Computed values

ZrTiNSe [R3m] (on the lattice of ZrTiCSe) was studied in PBEsol, where its resistivity times mean free path, ρλ (in the basal plane) equals 12.03 10⁻¹⁶ Ω m² and its resistivity times mean free path, ρλ (along c) equals 12.03 10⁻¹⁶ Ω m².

Within PBEsol, BaPtSnGe2 [I4mm] is found to have a resistivity times mean free path, ρλ (in the basal plane) of 15.20 10⁻¹⁶ Ω m², a resistivity times mean free path, ρλ (along c) of 21.97 10⁻¹⁶ Ω m², a Poisson's ratio (Hill average) of 0.297, a longitudinal speed of sound in a polycrystal of 3.928 km/s, a transverse speed of sound in a polycrystal of 2.110 km/s and an elastic Debye temperature of 247.0 K.

SrRuRhAs2 [I-4m2] was studied in PBEsol, where its resistivity times mean free path, ρλ (in the basal plane) equals 19.24 10⁻¹⁶ Ω m², its resistivity times mean free path, ρλ (along c) equals 19.90 10⁻¹⁶ Ω m², its Poisson's ratio (Hill average) equals 0.296, its longitudinal speed of sound in a polycrystal equals 4.350 km/s, its transverse speed of sound in a polycrystal equals 2.341 km/s and its elastic Debye temperature equals 289.8 K.

Within PBEsol, La2AuO2 [I4/mmm] is found to have a resistivity times mean free path, ρλ (in the basal plane) of 16.49 10⁻¹⁶ Ω m², a resistivity times mean free path, ρλ (along c) of 318.2 10⁻¹⁶ Ω m² and a Poisson's ratio (Hill average) of 0.363.

TaZrC [P3m1] was studied in PBEsol, where its resistivity times mean free path, ρλ (in the basal plane) equals 8.284 10⁻¹⁶ Ω m² and its resistivity times mean free path, ρλ (along c) equals 9.850 10⁻¹⁶ Ω m².

Within PBEsol, RuIrNiAl3 [P4mm] is found to have a resistivity times mean free path, ρλ (in the basal plane) of 12.45 10⁻¹⁶ Ω m², a resistivity times mean free path, ρλ (along c) of 26.12 10⁻¹⁶ Ω m², a Poisson's ratio (Hill average) of 0.263, a longitudinal speed of sound in a polycrystal of 6.274 km/s, a transverse speed of sound in a polycrystal of 3.560 km/s and an elastic Debye temperature of 504.1 K.

Within r²SCAN, RuIrGe2 [P4/mmm] is found to have a resistivity times mean free path, ρλ (in the basal plane) of 8.566 10⁻¹⁶ Ω m² and a resistivity times mean free path, ρλ (along c) of 10.79 10⁻¹⁶ Ω m².

Within PBEsol, Mg2B [P-3m1] is found to have a resistivity times mean free path, ρλ (in the basal plane) of 11.18 10⁻¹⁶ Ω m², a resistivity times mean free path, ρλ (along c) of 15.21 10⁻¹⁶ Ω m², a Poisson's ratio (Hill average) of 0.250, a longitudinal speed of sound in a polycrystal of 7.547 km/s, a transverse speed of sound in a polycrystal of 4.358 km/s and an elastic Debye temperature of 574.8 K.